Simulation summary

* N2H4(ads) → NH2NH(ads) + H(ads) on MeCp-covered Rh(111) (1.9 MeCp/nm²), A = 1.57 nm²: r2SCAN+rVV10//rev-vdW-DF2 (remark: the same calculation in rev-vdW-DF2 missed its lab check on clean surfaces' barriers; the slab's lower magnetic state isn't used; the clean surface's cell may differ in width) energy of the transition state less that on the clean surface, both relative to the gas 0.32 eV